DFT-r2SCAN predicts that Li2Mn2Hg13O3 (C2/m) has a largest atomic magnetic moment of 3.97 μ_B, a spontaneous magnetization of 0.00 T, an abs(P(EF)) of 0.0 % and an energetic preference for ferromagnetism over the lowest-lying alternative ordering of -34 meV per magnetic atom.